Pd<sub>7</sub>Cu<sub>2</sub> in C2/m by r2SCAN meta-GGA -> volume 14.2 Å³ per atom
Sc<sub>8</sub>Ni<sub>2</sub>Ag in C2/m by r2SCAN meta-GGA -> plasma frequency 1.75 eV, rms Fermi velocity 1.80 ×10⁵ m/s, resistivity times mean free path 32.0 ×10⁻¹⁶ Ω m², lowest plasma frequency 0.90 eV, highest plasma frequency 2.54 eV, resistivity times mean free path along best axis 16.7 ×10⁻¹⁶ Ω m²
C<sub>12</sub>H<sub>2</sub>F<sub>8</sub>N<sub>2</sub>S<sub>4</sub> in P2<sub>1</sub>/c by r2SCAN+rVV10 shifted to the HSE06 gap -> refractive index at long wavelengths 1.89, electronic permittivity 3.57, refractive index at 589 nm 1.96, birefringence at long wavelengths 0.204, birefringence at 589 nm 0.251, Abbe number 16
Cs2Sn2Sb2Te in C2/m, 121Sb Mössbauer spectrum by r2SCAN+rVV10 -> isomer shift against InSb (Sb) -0.82 mm/s, quadrupole coupling (Sb) -5.37 mm/s, field gradient Vzz (Sb) 12.2 ×10²¹ V/m², field gradient's asymmetry (Sb) 0.57
CsPaSe3 in Pm-3m by r2SCAN+rVV10 -> distance to the next valence band 0.00 eV
FeIr<sub>5</sub> in P4/mmm by r2SCAN meta-GGA -> sizes of spin moments (with spin-orbit coupling, Fe) 3.01 μB
PdSnSe in Pca2<sub>1</sub> by r2SCAN meta-GGA -> plasma frequency 0.61 eV, rms Fermi velocity 2.67 ×10⁵ m/s, resistivity times mean free path 400 ×10⁻¹⁶ Ω m², lowest plasma frequency 0.57 eV, highest plasma frequency 0.63 eV, resistivity times mean free path along best axis 350 ×10⁻¹⁶ Ω m²
Rb<sub>3</sub>K<sub>3</sub>CoF<sub>8</sub> in R-3m by r2SCAN+U shifted to the HSE06 gap -> onset of direct absorption at 1 per μm 6.20 eV, computed onset above band gap 1.91 eV, onset of direct absorption at 10 per μm 7.36 eV, direct absorption at 589 nm 0.00 per μm, efficiency of an ideal solar cell 0.5 μm thick by direct absorption 0.0 %
Ta3V3Ir2 in R32 by r2SCAN meta-GGA -> volume 15.3 Å³ per atom
BaCu<sub>2</sub>Ge<sub>3</sub>O<sub>9</sub>·H<sub>2</sub>O in Cmcm by r2SCAN+U -> site moments (Cu) 0.71 μB
Cs<sub>5</sub>AgBi<sub>2</sub> in R-3m by r2SCAN shifted to the HSE06 gap + spin-orbit coupling -> refractive index at long wavelengths 2.80, electronic permittivity 7.84, refractive index at 589 nm 3.32, birefringence at long wavelengths 0.398, birefringence at 589 nm 0.449, onset of direct absorption at 1 per μm 1.32 eV
BaGa2Al4 in Cmmm by r2SCAN meta-GGA -> interband ε2 (0.5 eV) 65, interband ε2 (0.75 eV) 38, interband ε2 (1 eV) 44, interband ε2 (1.25 eV) 38, interband ε2 (1.5 eV) 40, interband ε2 (2 eV) 33
CoNi<sub>2</sub>InC in P4/mmm by r2SCAN meta-GGA -> interband ε2 (3 eV) 7.8, interband ε2 (5 eV) 15
CsLiPaTe<sub>4</sub> in P2<sub>1</sub>/m by r2SCAN+rVV10 -> formation energy -1.04 eV per atom
Rb<sub>2</sub>AgAlSb<sub>2</sub> in Ibam by r2SCAN+rVV10 -> formation energy -0.44 eV per atom
NaLiO2 in P63/mmc by r2SCAN meta-GGA -> elastic constant (C11) 137 GPa, elastic constant (C12) 40.3 GPa, elastic constant (C13) 29.3 GPa, elastic constant (C33) 150 GPa, elastic constant (C44) 36.3 GPa
LaYTeSe in R3m by r2SCAN+rVV10 -> bulk modulus 70 GPa
Ba2RhPtN in P4/mmm by r2SCAN+rVV10 -> colour CIELAB (L*) 73, colour CIELAB (a*) -1, colour CIELAB (b*) 0.00, colour CIELAB (C*) 1
C<sub>16</sub>H<sub>12</sub>F<sub>3</sub>N<sub>3</sub>O<sub>3</sub>S in P-1 by r2SCAN+rVV10 -> formation energy -0.34 eV per atom
La<sub>2</sub>Rh<sub>3</sub>CuAl<sub>4</sub> in P-4m2 by r2SCAN meta-GGA -> interband ε2 (3 eV) 9.3, interband ε2 (5 eV) 5.6
RbCd<sub>2</sub>F<sub>6</sub> in P-31m by r2SCAN meta-GGA -> states at the Fermi level per eV per atom of its element (Cd 4d) 0.45, states at the Fermi level per eV per atom of its element (F 2p) 0.59
Ag<sub>2</sub>SnGeTe<sub>4</sub> in Fmm2 by r2SCAN+rVV10 -> bulk modulus 36 GPa
C2H8Mn2N2Se2 in Pbca by r2SCAN+rVV10 -> electron density of states mass 10 m_e, effective density of conduction states at 300 K 8.4e+20 per cm³, distance to the next conduction band of its spin 0.00 eV, hole mass 3.0 m_e, hole density of states mass 4.8 m_e, effective density of valence states at 300 K 2.7e+20 per cm³
CaY<sub>2</sub>O<sub>4</sub> in Pnma by r2SCAN shifted to the HSE06 gap -> refractive index at 589 nm (along a) 1.93, refractive index at 589 nm (along b) 1.97, refractive index at 589 nm (along c) 1.94
Gd2YMg3AgAu2 in Amm2 by r2SCAN meta-GGA -> magnetic moment 0.00 μB per atom
AgMn<sub>2</sub>Br<sub>6</sub> in P-31m by HSE06 hybrid DFT -> sizes of the largest moments within atomic spheres (Mn) 4.44 μB, sizes of the largest moments within atomic spheres (Ag) 0.14 μB
Ti<sub>6</sub>Ge<sub>2</sub>Sb in P-62m by r2SCAN meta-GGA -> volume 17.2 Å³ per atom
Mg<sub>3</sub>Rh<sub>3</sub>Bi in R-3m by r2SCAN meta-GGA -> volume 17.7 Å³ per atom
SrCrO<sub>4</sub> in I4<sub>1</sub>/a by r2SCAN meta-GGA -> elastic constant (C16) -17.1 GPa
Ti<sub>3</sub>ZnC in Pm-3m by r2SCAN meta-GGA -> permittivity at 633 nm (ε1) 7.9, permittivity at 633 nm (ε2) 26
Y<sub>3</sub>SbAs<sub>2</sub> in Immm by r2SCAN+rVV10 -> quadrupole coupling size (As) 12.7 MHz, highest NQR line (As) 6.42 MHz
C15 PrFe2 in Fd-3m by r2SCAN meta-GGA -> reflectance (450 nm) 54 %, reflectance (550 nm) 57 %, reflectance (633 nm) 61 %, reflectance (650 nm) 60 %